First-principles data

ScInNb2O8 in P21, 2 + 2 superlattice
functional: SevenNet-0 (machine-learned potential)
E<sub>f</sub>: -2.57 eV atom⁻¹